Calculated properties

According to rev-vdW-DF2, H2 on EtCp-precovered Mo(110) (2.3 EtCp/nm²) (1.75 nm² cell) (remark: an adsorbed state may be short-lived; it may split as it lands) has a net Bader charge on the adsorbate of -0.19 e, a work function change on adsorption of -0.01 eV and a highest harmonic wavenumber of the adsorbate of 2333 cm-1.
According to rev-vdW-DF2, RhO(chd) adsorbed on Rh(100) (chd: 1,3-cyclohexadiene) has a net Bader charge on the adsorbate of -0.60 e, a work function change on adsorption (one adsorbate per 1.16 nm²) of -0.89 eV and a highest harmonic wavenumber of the adsorbate of 3027 cm-1.
At the rev-vdW-DF2 level, CHOH adsorbed on Ru(0001) precovered with 1.9 (MeCp) per nm² (1.59 nm² cell) (remark: an adsorbed state may be short-lived) shows a net Bader charge on the adsorbate of -0.48 e, a work function change on adsorption of -0.09 eV and a highest harmonic wavenumber of the adsorbate of 3480 cm-1.
According to rev-vdW-DF2, B adatom on the Ir(211) surface with an initial B areal density of 3.7 nm⁻² (1.09 nm² cell) has a net Bader charge on the adsorbate of 0.32 e, a work function change on adsorption of -0.02 eV and a highest harmonic wavenumber of the adsorbate of 574 cm-1.
According to rev-vdW-DF2, Si2Cl6 adsorbed on Co/Si-terminated CoSi(100) precovered with 13.7 Si per nm² (1.17 nm² cell) has a net Bader charge on the adsorbate of -0.08 e, a work function change on adsorption of -0.05 eV and a highest harmonic wavenumber of the adsorbate of 582 cm-1.